Simulation summary

baddeleyite-type HfO2, Ba_Hf, net spin 1 μB at charge +1 and 0 μB at charge 0
functional: HISS + one-dimensional multiphonon theory with HSE06 coupling
remark: the host also self-traps holes; near or past the s-wave limit, so it only shows fast capture; such values missed their lab check badly, and real capture can be far faster
direct multiphonon-emission cross section for valence-band hole capture at 300 K, q = 0: 6.3e-14 cm²

β-Si3N4 (P63/m), P_N, on the N site with 3 Si neighbours at a mean 1.74 Å, net spin 1 μB at charge +1 and 0 μB at charge 0, in a metastable form at charge +1
functional: HSE06 + one-dimensional multiphonon theory
remark: one charge is never the lowest (negative U); one vibration describes it poorly; from an extrapolated curve; such values missed their lab check badly, and real capture can be far faster
direct multiphonon-emission cross section for valence-band hole capture at 300 K, q = 0: 9.4e-15 cm²
direct multiphonon-emission cross section for valence-band hole capture at 150 K, q = 0: 1.4e-14 cm²
direct multiphonon-emission cross section for valence-band hole capture at 450 K, q = 0: 7.2e-15 cm²
hole capture coefficient Cp at 300 K by direct multiphonon capture, initial charge state 0: 1.1e-07 cm³/s
Ea of the hole-capture cross-section σp(T) around 300 K (initial charge state q = 0): -0.02 eV